First-principles data

r²SCAN predicts that ScNbNi4Al2 in P4/mmm has a reflectivity at 450 nm of 46 %, a reflectivity at 550 nm of 47 %, a reflectivity at 633 nm of 43 % and a reflectivity at 650 nm of 43 %.

r²SCAN gives Ca2AgRh3O8 in R3m an average electron effective mass of 10.00 m_e.

r²SCAN gives Zr6AgIn in Pm-3 a rigidity modulus of 53.6 GPa, an E of 137 GPa, a lateral contraction ratio ν of 0.28, a calculated density of 7.33 g/cm^3, a bulk modulus under hydrostatic loading of 103 GPa and a Ranganathan–Ostoja-Starzewski anisotropy index of 0.34.

r²SCAN predicts that TmCoGe in Pnma has an incompressibility of 103 GPa.

r²SCAN predicts that PtInSb in P4/nmm has an antimony 5s occupation number per atom of 1.7, a centroid of the occupied Sb 5s PDOS (E_F = 0) of -9.54 eV, an antimony 5p occupation number per atom of 3.1 and a centroid of the occupied Sb 5p PDOS (E_F = 0) of -4.14 eV.

r²SCAN+rVV10 gives TaMoS4 in Cm a rigidity modulus of 37.8 GPa, an E of 92.5 GPa, a lateral contraction ratio ν of 0.22, a calculated density of 5.99 g/cm^3, a bulk modulus under hydrostatic loading of 40.3 GPa and a Ranganathan–Ostoja-Starzewski anisotropy index of 5.6.

r²SCAN predicts that Y3Rh2PtIn3 in P-62m has a worst-axis resistivity scaling figure of merit ρ_0 × λ of 25.8 ×10⁻¹⁶ Ω m².

HSE06 predicts that RbPr(CO3)2 in C2/c (remark: 4f levels left out) has a calculated VBM–CBM gap of 5.98 eV.

r²SCAN predicts that CaCuIn4 in Cmcm has a Ca 3d PDOS at E_F (states/eV/Ca atom) of 0.27, a Cu 3d PDOS at E_F (states/eV/Cu atom) of 0.064, an In 5s PDOS at E_F (states/eV/In atom) of 0.086 and an In 5p PDOS at E_F (states/eV/In atom) of 0.23.

r²SCAN predicts that ScCoGa2 in Pnma has a worst-axis resistivity scaling figure of merit ρ_0 × λ of 46.3 ×10⁻¹⁶ Ω m².

r²SCAN+rVV10 predicts that C14H16N4S2Si in P-1 has an EFG V_zz (Si) of -5.31 ×10²¹ V/m² and an asymmetry parameter of the electric field gradient at Si of 0.87.

r²SCAN gives FeRu4Ga3 in I4/mmm an iron 3d occupation number per atom of 6.4, a centroid of the occupied Fe 3d PDOS (E_F = 0) of -3.51 eV, a ruthenium 4d occupation number per atom of 7.5, a centroid of the occupied Ru 4d PDOS (E_F = 0) of -2.31 eV, a gallium 4s occupation number per atom of 1.0 and a centroid of the occupied Ga 4s PDOS (E_F = 0) of -7.50 eV.

r²SCAN gives SrV3O9 in C2221 an incompressibility of 29 GPa.

r²SCAN gives Sc3Hf in Imm2 an unscreened Drude ħω_p of 2.79 eV, a smallest principal value of unscreened ħω_p of 2.37 eV, an energy of the lowest-lying plasmon of 7.94 eV, a solar absorptivity of the opaque material of 46 %, a visible light transmittance of a 10 nm film of 21 % and an energy width ΔE of the hyperbolic window of 0.00 eV.

HSE06 predicts that K2TlAl3F12 in R-3m has a calculated VBM–CBM gap of 6.74 eV.

r²SCAN gives Zr3RhCu2 in Cmmm an average Bader charge of Zr of 1.38 e, an average Bader charge of Rh of -1.84 e and an average Bader charge of Cu of -1.15 e.